Task: estimate the PBE result for a (11-20)-oriented surface of ZrWC [P3m1] (7.9 Å thick film).
Answer: density of states within about 0.2 eV of the Fermi energy 0.715 states/eV per atom

Task: estimate the LDA result for an arsenic-on-selenium substitution in Al4SeS3 [P3m1] (substituted fraction x = 1/4).
Answer: computed energy separation between the highest filled and lowest empty states 0.000 eV

Task: estimate the PBE result for a slab model of the (110) surface of Fe3Al (thickness ~8 Å, Li replacing the outermost Fe atoms).
Answer: average nearest-neighbour interatomic distance 2.518 Å, separation of the outermost nuclei along the surface normal 7.707 Å and distance from a substituted site to the nearest host atom in the film 2.649 Å

Q: What does PET-OMat-S (machine-learned potential) give for the (100) surface of ZrTiN [Pmn21] (7.9 Å film)?
A: The E_surf is 2.08 J m-2.

Task: estimate the HSE06@PBE result for a sheet of W2Se3Te [C2/m] (1 layer).
Answer: computed direct band gap 1.996 eV

Q: What does PBEsol give for a (010)-oriented surface of Cd3SeTe2 [Imm2] (20.2 Å thick film)?
A: The ionization energy is 5.30 eV.

Q: What does LDA give for a nanosheet of Zn3CdCl8 [R-3m] (1 layer thick)?
A: The CBM depth below vacuum is 3.32 eV.

Q: What does PBEsol give for a neutral Zn-on-Cd antisite (site 1 of 3) in Be2ZnCd3Te6 [P1] (36-atom cell)?
A: The mean outward displacement of first-shell atoms from the defect site is -0.136 Å and the maximum host-atom displacement Δr_max is 0.151 Å.

Task: estimate the MS2 result for a nanosheet of hexagonal GaTe (2-layer-thick film).
Answer: CBM depth below vacuum 4.08 eV

Q: What does revPBE give for WSiGe [Pmmn] (remark: doubtful: it includes the strain energy of another functional's geometry)?
A: The heat of formation is -0.05 eV/atom.

Q: What does r2SCAN give for Si substituting for Ga in InGaO3 [R3c] (1 in 8)?
A: The ΔE_sub is -0.48 eV.

Task: estimate the BLYP result for a (010)-oriented surface of PtNiCu2 [Cm] (5.3 Å thick film).
Answer: total magnetic moment per atom 0.16 Bohr magnetons per atom